Simulation summary

Formula & Space group & System & Method & Remark & Result \\
\hline
hexagonal molybdenum phosphide & - & F dopant on a P site (FP), with 12.5% fluorine & r²SCAN & - & density of states N(E) averaged over approximately E$_F$ ± 0.4 eV 0.424 states/eV per atom \\
tetragonal Hf$_2$Pd$_9$Sn & P4/mmm & neutral Pd-on-Hf antisite defect (PdHf), cell size N$_{atoms}$ = 24 & GGA-PBEsol & - & density of states N(E) averaged over approximately E$_F$ ± 0.4 eV 0.586 states/eV per atom \\
cubic MgHf$_3$N$_4$ & Pm$\bar{3}$m & neutral Mg vacancy (VMg), cell size N$_{atoms}$ = 32 & SCAN & doubtful & density of states N(E) averaged over approximately E$_F$ ± 0.4 eV 0.123 states/eV per atom \\
hexagonal Ti$_5$In & P$\bar{6}$2m & neutral Ti vacancy (VTi) (next to 2 In and 10 Ti), cell size N$_{atoms}$ = 36 & r²SCAN & - & density of states N(E) averaged over approximately E$_F$ ± 0.4 eV 1.017 states/eV per atom \\
trigonal HfSnS$_2$Te$_2$ & P3m1 & neutral S vacancy (VS) (next to 3 Hf), cell size N$_{atoms}$ = 24 & N12 & - & density of states N(E) averaged over approximately E$_F$ ± 0.4 eV 0.428 states/eV per atom \\
AlB2-type yttrium disilicide & - & Pd dopant on a Si site (PdSi), 1/16 substitution & r²SCAN & - & density of states N(E) averaged over approximately E$_F$ ± 0.4 eV 0.407 states/eV per atom \\
monoclinic Cu (copper) & C2/m & - & GGA-PBEsol & - & density of states N(E) averaged over approximately E$_F$ ± 0.4 eV 0.285 states/eV per atom \\
Ta7Nb5 & Cmmm & Mo substituting for Nb (site 3 of 3), 1 in 10 & SG4 & - & density of states N(E) averaged over approximately E$_F$ ± 0.4 eV 1.339 states/eV per atom \\
trigonal InAl$_3$N$_2$P$_2$ & P3m1 & Si dopant on an Al site (SiAl) (site 2 of 3), 1/12 substitution & DFT-LDA & - & density of states N(E) averaged over approximately E$_F$ ± 0.4 eV 0.172 states/eV per atom \\
4H-silver & - & substitutional Sb (SbAg) (site 1 of 2), 1/36 substitution & mBEEF & - & density of states N(E) averaged over approximately E$_F$ ± 0.4 eV 0.277 states/eV per atom \\
hexagonal In$_7$Sn$_3$ & P6$_3$mc & Mg dopant on an In site (MgIn) (6-fold site), 1/28 substitution & r²SCAN & - & density of states N(E) averaged over approximately E$_F$ ± 0.4 eV 0.448 states/eV per atom \\
Pt5InGe & P4/mmm & neutral Pt vacancy (12-fold site), 28-atom cell & GGA-PBEsol & - & density of states N(E) averaged over approximately E$_F$ ± 0.4 eV 0.426 states/eV per atom \\
trigonal Hf$_2$TaS$_4$Te$_2$ & P3m1 & - & rVV10 & - & density of states N(E) averaged over approximately E$_F$ ± 0.4 eV 0.385 states/eV per atom \\
cubic VPd$_{12}$ & Im$\bar{3}$ & Zn dopant on a Pd site ($\mathrm{Zn_{Pd}}$), 1/24 substitution & GGA-PBEsol & - & density of states N(E) averaged over approximately E$_F$ ± 0.4 eV 1.115 states/eV per atom \\
trigonal Pd$_2$Au$_3$In$_3$ & P31m & neutral Pd-on-In antisite defect (PdIn), cell size N$_{atoms}$ = 24 & GGA-PBEsol & - & density of states N(E) averaged over approximately E$_F$ ± 0.4 eV 0.318 states/eV per atom \\
orthorhombic CaAu$_2$Al & Pnma & - & GGA-PBEsol & - & density of states N(E) averaged over approximately E$_F$ ± 0.4 eV 0.353 states/eV per atom \\
Hf2Zr3N5 & I4/mmm & neutral Hf vacancy, 50-atom cell & SG4 & - & density of states N(E) averaged over approximately E$_F$ ± 0.4 eV 0.268 states/eV per atom \\
trigonal Co$_2$AlSi$_2$ & P$\bar{3}$m1 & As dopant on a Co site (AsCo), with 5.56% arsenic & HSE & - & density of states N(E) averaged over approximately E$_F$ ± 0.4 eV 0.138 states/eV per atom \\
cubic Ca$_6$AlFeO$_2$ & Fm$\bar{3}$m & - & DFT-LDA & - & density of states N(E) averaged over approximately E$_F$ ± 0.4 eV 0.987 states/eV per atom; spin polarization P close to the Fermi level -46.23 %; largest local spin magnetic moment μ$_{spin}$ 2.647 μB \\
tetragonal AuCuIn & I4mm & Sn dopant on an In site (SnIn), with 20% tin & HSE & - & density of states N(E) averaged over approximately E$_F$ ± 0.4 eV 0.245 states/eV per atom \\
Pt5SbSi & P4/mmm & - & rMS-RPBEl & - & density of states N(E) averaged over approximately E$_F$ ± 0.4 eV 0.444 states/eV per atom \\
hexagonal TiO (titanium monoxide) & P$\bar{6}$2m & Ge dopant on a Ti site (GeTi) (6-fold site), 1/18 substitution & GGA-PBEsol & - & density of states N(E) averaged over approximately E$_F$ ± 0.4 eV 0.189 states/eV per atom \\
L12 Pt$_3$Ag & - & - & rev-vdW-DF2 & - & density of states N(E) averaged over approximately E$_F$ ± 0.4 eV 0.890 states/eV per atom \\
monoclinic LaVOSe$_2$ & C2/m & Sn dopant on a vanadium site ($\mathrm{Sn_{V}}$) (12-fold site), 1/6 substitution & HSE & - & density of states N(E) averaged over approximately E$_F$ ± 0.4 eV 0.022 states/eV per atom; spin polarization P close to the Fermi level 38.80 %; total spin moment per cell 11 μB; largest local spin magnetic moment μ$_{spin}$ 2.267 μB \\